First-principles data

At the r2SCAN+rVV10 level, Si-substituted Pca2₁ Hf$_{0.75}$Zr$_{0.25}$O$_2$, 3.12% of cation sites (stress-free, Hf$_{23}$Zr$_8$SiO$_{64}$ SQS supercell, one configuration) shows a Z*(Si), mean of 4.38 e, a Z*(Hf), mean of 5.22 e, a Z*(Zr), mean of 5.29 e and a Z*(O), mean of -2.60 e.